First-principles data

Formula & Space group & System & Method & Orientationally averaged effective hole mass (harmonic average) [m_0] & Elastic strain energy [meV per atom] & Uniaxial stress σ (positive in tension) [GPa] \\
\hline
Zn2SnGeO6 & R3 & +3% uniaxial strain along [0001], other dimensions held & PBEsol & 2.149 & 7.598 & 8.060 \\